RuPd8 (I4/mmm) by PBEsol => Debye temperature from elastic constants 330.3 K
Co2NiSn (P4/mmm) by PBEsol (remark: doubtful: it relaxed to a cell whose proportions differ from the given one's by over 8%) => near-Fermi-level density of states (DOS, window half-width ≈ 0.2 eV) 1.311 states/eV per atom, Fermi-surface average of vF 1.541 10⁵ m/s, near-EF spin polarization -78.02 %, VRH shear modulus G 84.15 GPa, polycrystalline Young's modulus (Hill) 220.8 GPa, C11 276.1 GPa
MgPd5AlGa (I4mm) by PET-OMat-S (machine-learned potential) => minimum optical phonon frequency ω_min at the Γ point (imaginary modes negative) 98.20 1/cm
CH4N2O (Pnma) by HSE06+D3 => b 7.111 Å, unit-cell parameter c 4.864 Å, D_calc 1.524 g/cm³, mean distance to the closest neighbouring atom 1.074 Å, distance from carbon to the closest atom in its first coordination shell 1.259 Å, longest C–X distance (X = first-shell neighbor) 1.345 Å